DFT-PBEsol gives tetragonal BiPb2Sr in P4/mmm (-1.6% biaxial strain in the (110) plane) a strain normal to the (110) plane of 1.477 %.
DFT (LDA) gives tetragonal Al5CuTi in P4/mmm a formation energy of -0.2 eV per atom.
DFT (r2SCAN) gives PdCu in P4/mmm (on the lattice of AuCu) a lowest optical phonon at the zone centre (negative if imaginary) of 137.1 cm⁻¹.
rVV10 predicts that trigonal Hf2PtS10Sn2 in P-3m1 has a formation energy of -1.0 eV per atom.
SG4 predicts that tetragonal AlRu2Sc3 in P4/mmm has a density of states within about 0.2 eV of the Fermi level of 0.513 states/eV per atom, a shear modulus (Hill average) of 59.56 GPa, a Young's modulus (Hill average) of 153.4 GPa, an elastic constant C11 of 217.5 GPa, an elastic constant C12 of 79.55 GPa and an elastic constant C13 of 86.37 GPa.
r²SCAN+SOC predicts that CaPt2Ge2 in I4/mmm has a density of states within about 0.2 eV of the Fermi level of 0.483 states/eV per atom.
DFT-PBEsol predicts that AgGaSe2 in P3m1 has a formation energy of -0.3 eV per atom. Experimentally, AgGaSe2 (I-42d) has a formation enthalpy of -239.4 kJ/mol (298 K, EMF).
WC predicts that hexagonal KLaSe2 in P63/mmc has a hole mass (harmonic mean over directions) of 1.142 m_e.